At the PBEsol level, CN2Ta2Ti in No. 164 shows a bulk resistivity at room temperature of 23.9 μΩ·cm. At the BEEF-vdW level, B3N2P in No. 156 (remark: doubtful: the gap is so narrow that the bands may be crossed or inverted) shows a computed E_g^dir of 1.846 eV.